DFT results

Calculations on an ordered substitutional alloy with Mg occupying 1/8 of the In sites in InP (indium phosphide) (F4̄3m) (neutral In₇MgP₈ supercell, space group F4̄3m, uniaxial tension along [111], all other stress components relaxed) with HSE06 on r2SCAN geometries (remark: on a coarse k-mesh that may miss the band edges) yield an Eg at the highest stress reached in r2SCAN (highest filled to lowest empty state, 0 if the impurity supplies carriers) of 0.00 eV. Calculations on cleavage fracture on (0001) planes in hexagonal CrSi₂ (chromium disilicide) (P6₂22) (C40 phase, cleavage at an interlayer spacing of 2.10 Å, mixed Cr/Si termination on both faces) with r2SCAN (remark: on a k-mesh that may miss the band edges) yield a computed bandgap at a rigid opening displacement of 0.15 Å of 0.53 eV, a computed bandgap at a rigid opening displacement of 0.3 Å of 0.36 eV, a computed bandgap at a rigid opening displacement of 0.45 Å of 0.20 eV, a computed bandgap at a rigid opening displacement of 0.6 Å of 0.06 eV, a computed bandgap at a rigid opening displacement of 0.8 Å of 0.00 eV and a computed bandgap at a rigid opening displacement of 1.05 Å of 0.06 eV. Calculations on rhombohedral GeTe (germanium telluride) (R3m) (polar rhombohedral structure, in hydrostatic tension) with r2SCAN (remark: on a k-mesh that may miss the band edges) yield a computed bandgap under an average linear strain of 0% of 0.59 eV, a computed bandgap under an average linear strain of 0.8% of 0.61 eV, a computed bandgap under an average linear strain of 2% of 0.63 eV, a computed bandgap under an average linear strain of 3% of 0.60 eV, a computed bandgap under an average linear strain of 3.5% of 0.58 eV and a computed bandgap under an average linear strain of 4% of 0.55 eV. Calculations on an ordered substitutional alloy with Mg occupying 1/16 of the Ge sites in Ge (germanium) (Fd3̄m) (neutral Ge₁₅Mg supercell, space group F4̄3m, uniaxial tension along [111], all other stress components relaxed) with HSE06 on r2SCAN geometries (remark: on a coarse k-mesh that may miss the band edges) yield an Eg at the highest stress reached in r2SCAN (highest filled to lowest empty state, 0 if the impurity supplies carriers) of 0.00 eV.